First-principles data

formula  space group  case  theory  theoretical band gap E_g [eV]
La3Pd2Au3  #63  (110) surface plane, slab thickness = 7.7 Å  HSE06 hybrid DFT  0.00